Calculated properties

r2SCAN+D3(BJ) gives ordered Sn0.25Ge0.75O2 [C2] a calculated energy gap of 3.5 eV.
PBEsol gives the (100) surface plane of ordered Ta0.5Nb0.5N [Imm2] (5.8 Å thick layer) an E_vac − EF of 4.8 eV.
r2SCAN predicts that Al2GaScO6 [R3] has an electron band mass of 0.50 m_0.
PBE predicts that the (001) surface plane of ordered Hf0.5Ti0.5O2 [P2/c] (10.2 Å thick layer) has a nearest-neighbor distance averaged over all atoms of 1.954 angstrom, a slab thickness d between the centres of the outermost atoms of 8.646 angstrom and a minimum atomic pair distance r_min of 1.866 angstrom.
SevenNet-0 (machine-learned potential) predicts that TiZrBa2O6 [P4mm] has a volume per atom of 14 Å³/atom.
optB88-vdW predicts that ordered WS0.5Se1.5 [C2/m] has a harmonic average of the effective mass of holes over crystal directions of 0.889 m_0.
optB86b-vdW gives WNbS4 [P-6m2] a density of states within about 0.4 eV of the Fermi energy of 0.363 states/eV per atom.
r2SCAN+rVV10 predicts that a nanosheet of InS [P6_3/mmc] (1 layer thick) has a valence band maximum below the vacuum level of 6.6 eV.
LDA gives the (110) surface plane of CsCl-type HgLa [Pm-3m] (8.3 Å thick layer) a density of states within about 0.2 eV of the Fermi energy of 1.161 states/eV per atom.
PBE+D3(BJ) gives a nanosheet of Pt2HfS6 [P-31m] (thickness of 2 layers) a CBM depth below vacuum of 4.8 eV.
LDA predicts that the (11-20) surface of ScInO3 [R3c] (5.4 Å film) has a CBM depth below vacuum of 4.1 eV.
PBE gives Al2InSc4N7 [Cm] a volume per atom of 11 Å³/atom.
HSE06 predicts that a (010) film of HfVO4 (about 13 Å thick ({110} on the underlying tetragonal axes), with Se for the outermost O) (remark: doubtful: this k-mesh is coarse for a metal) has an E_vac − EF of 5.8 eV.
r2SCAN gives a Ga_Sc center (site 1 of 2) in AlInSc2N4 [I-4m2] (substituted fraction x = 1/8) a lattice constant a of 4.468 angstrom, a c of 8.805 angstrom, a doped-site bond distance d_avg, averaged over the 6 nearest neighbours of 2.243 angstrom and a change in average atomic volume of -1.088 %.
HSE06@PBE predicts that the (100) surface plane of ferroelectric orthorhombic ZrO2 (7.9 Å thick layer) has a valence band maximum below the vacuum level of 8.5 eV.
PBEsol predicts that the (11-20) surface plane of ordered CdSe0.5Te0.5 [R3m] (9.1 Å thick layer) has a CBM depth below vacuum of 4.3 eV.
PBE predicts that CrReO6 [P21/m] (remark: doubtful: it includes the strain energy of another functional's geometry) has a formation energy from the elements of -1.5 eV/atom.
SevenNet-l3i5 (machine-learned potential) predicts that a W_Ti center in rock-salt TiC [Fm-3m] (substituted fraction x = 1/16) has a substitution energy of 1.2 eV.
revPBE+D3(BJ) predicts that La2TeI2 [R-3m] has a density of states within about 0.2 eV of the Fermi energy of 0.476 states/eV per atom.
PBE predicts that BiSnSr2P2 [P4mm] has a calculated energy gap of 0.0 eV.
PBEsol predicts that ordered In0.8Ga0.2Te [C2/m] has a volume per atom of 28 Å³/atom.
HSEsol predicts that ordered Mg0.6Zn0.4O [R-3m] has a calculated maximum bandgap in the neighbourhood of the Fermi energy of 4.161 eV and a calculated energy gap between occupied and unoccupied states of 4.161 eV.
PBE+D3(BJ) gives a nanosheet of TiZrN2I2 [Pmm2] (thickness of 2 layers) (remark: doubtful) a CBM depth below vacuum of 5.0 eV.
PBE+D3(BJ) gives a nanosheet of VTeSe [P3m1] (1 layer thick) an energy of cleavage of 0.6 J/m^2.